PBEsol run on MgNb2C in R3m (remark: without LO-TO splitting) finished: top optical phonon = 655 cm⁻¹
SevenNet-0 (machine-learned potential) run on Mg2WMoN4 in P-6m2 finished: bulk modulus = 268 GPa
rSCAN run on WMn2AlB4 in Pmmm (remark: doubtful: it includes the strain energy of another functional's geometry) finished: energy of formation = -0.34 eV per atom
PBEsol+DMFT run on KMnCl3 in Pm-3m, -2% biaxial strain in the (111) plane finished: calculated band gap = 4.44 eV
PET-MAD-S 1.6 (machine-learned potential) run on RhIn3 in Cmcm, at 4 GPa finished: enthalpy relative to the P42/mnm structure = -24.78 meV/atom
optPBE-vdW run on AuSbO2 in P6_3/mmc finished: lowest optical phonon at the zone centre (negative if imaginary) = -119.3 cm⁻¹
sX-LDA run on AgAl3Bi2Se2 in P-4m2, under 1 GPa (remark: doubtful: the gap is so narrow that the bands may be crossed or inverted) finished: calculated smallest direct gap = 0.081 eV
r2SCAN run on Ti3Te4 in C2/m, under 1.5 GPa finished: lattice constant a = 14.29 Å, lattice constant b = 3.810 Å, lattice constant c = 7.031 Å, density = 6.526 g/cm³, mean distance to the nearest neighbour = 2.743 Å, shortest distance from Ti to its first shell of neighbours = 2.704 Å
PBEsol run on In4Ga2Sb3As3 in P-4m2 finished: bulk modulus = 51 GPa
HSE06 run on NbMoAl6 in P4/mmm, -1.5% axial strain in the [001] direction finished: volume = 15.1 Å³ per atom
HSE06 run on TaW6Nb in P4/mmm finished: volume = 16.2 Å³ per atom
LDA (VWN) run on Br in I4/mmm finished: density of states within about 0.2 eV of the Fermi level = 0.434 states/eV per atom, mean Fermi velocity = 12.59 10⁵ m/s